| Compound | Space group | System | Theory | Quadrupole coupling eQVzz/h of ²⁷Al [MHz] | Net spin on the atom (in its Voronoi cell) [electrons] |
|---|---|---|---|---|---|
| α-Al2O3 | R-3c | C on Al's site next to Y on Al's site, charge +2, spin 1/2, about C1 symmetry, nucleus: Al with 6 O at 1.81 to 2.01 Å, 2.01 Å from the atom with the most spin | DD-PBE0 on HSE06 geometries | -8.20 | -0.005 |
| wurtzite AlN | P6$_{3}$mc | Zn-Zr pair ($\mathrm{Zn_{Al}}$–$\mathrm{Zr_{Al}}$), charge +1, spin 1/2, about Cs symmetry, nucleus: Al with 4 N at 1.87 to 1.90 Å, 1.9 Å from the atom with the most spin, mean of 2 alike | DD-PBE0 on HSE06 geometries | 4.91 | -0.003 |